First-principles data

Q: What does GGA-PBEsol give for Mo randomly substituted for Si in MoSi2 (molybdenum silicide) in I4/mmm, no. 139 (5.8 defects per 100 lattice sites, i.e. 9% of the Si sublattice)?
A: The minimum interatomic distance r_min for Mo-Mo pairs is 2.37 Å, the closest Mo···Si contact is 2.40 Å and the minimum interatomic distance r_min for Si-Si pairs is 2.42 Å.